the gas-phase ligand exchange Rh(hfac)(CO)2 + AlH(CH3)2 → RhH(CO)2 + Al(hfac)(CH3)2 (hfac: hexafluoroacetylacetonate) was studied in ωB97X-D3(BJ), where its ΔS_rxn at 298 K and 1 bar equals 13.1 J/(mol K) and its ΔZPVE from reactants to products equals 0.9 kJ mol⁻¹.
the gas-phase reaction between Al(CH3)2Cl and NH2 yielding Al(CH2)(CH3)Cl and NH3 by abstraction was studied in ωB97X-D3(BJ), where its ΔS_rxn at 298 K and 1 bar equals -2.9 J/(mol K) and its ΔZPVE from reactants to products equals 7.4 kJ mol⁻¹.
Within ωB97X-D3(BJ), F + Al(CH3)3 → HF + Al(CH2)(CH3)2 (abstraction, gas phase) is found to have a ΔS_rxn at 298 K and 1 bar of 23.6 J/(mol K) and a ΔZPVE from reactants to products of -8.0 kJ mol⁻¹.
Within ωB97X-D3(BJ), the gas-phase reaction between Pt(CH3)2(CO)2 and NH2 yielding Pt(CH2)(CH3)(CO)2 and NH3 by abstraction is found to have a ΔS_rxn at 298 K and 1 bar of -3.0 J/(mol K) and a ΔZPVE from reactants to products of 5.7 kJ mol⁻¹.
the gas-phase protolysis Co(acac)2 + HN(CH3)2 → Co(N(CH3)2)(acac) + Hacac (Hacac: acetylacetone (enol), acac: acetylacetonate) was studied in ωB97X-D3(BJ), where its ΔS_rxn at 298 K and 1 bar equals 33.9 J/(mol K) and its ΔZPVE from reactants to products equals -4.8 kJ mol⁻¹.
the gas-phase silylation Pt(acac)2 + SiHCl3 = Pt(SiCl3)(acac) + Hacac (Hacac: acetylacetone (enol), acac: acetylacetonate) was studied in ωB97X-D3(BJ) (remark: an atom bridges the metal and another atom in the product), where its ΔS_rxn at 298 K and 1 bar equals 37.3 J/(mol K) and its ΔZPVE from reactants to products equals 1.7 kJ mol⁻¹.
the gas-phase reaction BBr2OCH3 + CH3OH → BBr(OCH3)2 + HBr was studied in ωB97X-D3(BJ), where its ΔS_rxn at 298 K and 1 bar equals -22.7 J/(mol K) and its ΔZPVE from reactants to products equals -7.1 kJ mol⁻¹.
Within ωB97X-D3(BJ), the gas-phase ligand exchange Ni(dmap)2 + SiH(CH3)3 → NiH(dmap) + Si(CH3)3(OCH(CH2N(CH3)2)(CH3)) (dmap: 1-dimethylamino-2-propoxide) is found to have a ΔS_rxn at 298 K and 1 bar of 65.0 J/(mol K) and a ΔZPVE from reactants to products of -10.3 kJ mol⁻¹.
the gas-phase reaction Pt(CH3)I(CO)2 + HI → PtI2(CO)2 + CH4 was studied in ωB97X-D3(BJ), where its ΔS_rxn at 298 K and 1 bar equals -21.3 J/(mol K) and its ΔZPVE from reactants to products equals 8.3 kJ mol⁻¹.